Simulation summary

r2SCAN+rVV10 gives GaRb5Cl6 [C2/m, monoclinic] an occupied Cl 3p band center relative to the valence band maximum of -1.54 eV.
r2SCAN+rVV10 predicts that GaAuSe2 [I-42m, tetragonal] has an occupied Se 4p band center relative to the valence band maximum of -2.78 eV.
r2SCAN+rVV10 gives AuPbNaS2 [P2/c, monoclinic] an occupied S 3p band center relative to the valence band maximum of -2.71 eV.
r2SCAN+rVV10 gives AuSbS2 [P-1, triclinic] an occupied S 3p band center relative to the valence band maximum of -2.94 eV.